First-principles data

compound  space group  theory  energy width ΔE of the hyperbolic window [eV]  mean imaginary part of the interband dielectric function from 800 to 2500 nm
ZrPt$_2$Ag  I4/mmm, no. 139  DFT-r2SCAN  0.16  12
SmPtSn  Pnma, no. 62  DFT-r2SCAN  0.00  24
TaNi2Pt  I-4m2  DFT-r2SCAN  0.00  19
Ca$_2$PdAg$_3$  Cm, no. 8  DFT-r2SCAN  0.00  24
SrNi4GeP2  P4/mmm  DFT-r2SCAN  0.00  31
Pd$_5$Bi$_4$  I4/m, no. 87  DFT-r2SCAN  0.00  54
La$_2$Rh$_4$PtSn$_3$  P$\bar{4}$m2, no. 115  DFT-r2SCAN  0.00  37
Pd15Bi4Sb  P4/mmm  DFT-r2SCAN  0.00  24
Y$_4$SbPTe$_2$  P2/m, no. 10  r2SCAN+rVV10  0.00  6.0
La$_8$MgAg$_2$  C2/m, no. 12  DFT-r2SCAN  0.00  53
Nb12RuIn3  Pmmm  DFT-r2SCAN  0.00  64
PtTe5  P2/m  r2SCAN+rVV10  0.00  55
Y$_2$Zr$_3$Rh$_2$  C2/m, no. 12  DFT-r2SCAN  0.00  44
CuAs$_2$Se  P3m1, no. 156  r2SCAN+rVV10  0.00  12
LaScAl  P4/nmm, no. 129  DFT-r2SCAN  0.00  38
Sc$_3$Cu$_2$Zn$_9$  Immm, no. 71  DFT-r2SCAN  0.00  44
Ca3Cu2Zn7  R-3m  DFT-r2SCAN  0.00  45
GdRh$_3$B$_2$  P6/mmm, no. 191  DFT-r2SCAN  0.00  28
CaLa$_2$Ag$_9$  R$\bar{3}$m, no. 166  DFT-r2SCAN  0.00  51
AuSb  Cm  DFT-r2SCAN  0.00  87
LaMg$_3$In$_4$  P4/mmm, no. 123  DFT-r2SCAN  0.00  69
Ni$_4$Zn$_3$Al  P4/mmm, no. 123  DFT-r2SCAN  0.00  20
LaPt$_4$Zn$_2$Al  R$\bar{3}$m, no. 166  DFT-r2SCAN  0.00  42
Cs$_3$Ag$_2$CaCl$_9$  P$\bar{3}$m1, no. 164  r2SCAN+rVV10  0.09  7.4
Ca$_3$Ag$_8$Bi  R3m, no. 160  DFT-r2SCAN  0.00  54
Cu$_2$InSn  Amm2, no. 38  DFT-r2SCAN  0.00  49
Ca2Ni4CuGe3  P-4m2  DFT-r2SCAN  0.00  31
Ba3SrAg4  Pmm2  DFT-r2SCAN  0.00  25
Mg$_6$Cu$_7$  R$\bar{3}$m, no. 166  DFT-r2SCAN  0.00  45
BaZn$_2$  C2/m, no. 12  DFT-r2SCAN  0.00  35
BiPdSnO6  P-31c  DFT-r2SCAN  0.00  3.5
Pd$_2$Pt$_8$Al  Immm, no. 71  DFT-r2SCAN  0.00  77